Calculated properties

* Ag4SeS (P21): HSE06+D3 energy of formation -0.11 eV/atom
* O6 Ru1 Zr2 (P21/c): r2SCAN meta-GGA energy of formation -2.75 eV/atom
* In3 N4 Y1 (Pbam): r2SCAN meta-GGA energy of formation -0.33 eV/atom
* Hf3 Mg1 Mo1 (P4/nmm): r2SCAN meta-GGA energy of formation 0.03 eV/atom
* Cu1 O5 Sb1 Zr1 (R3m): r2SCAN+rVV10 energy of formation -1.88 eV/atom
* CaRuInGe2 (P21/m), no spin: r2SCAN meta-GGA energy of formation -0.42 eV/atom
* Al2 Nb1 Te6 V1 (P-1): r2SCAN+rVV10 energy of formation -0.52 eV/atom
* RbTiCdAs2 (Pmmn): r2SCAN meta-GGA energy of formation -0.67 eV/atom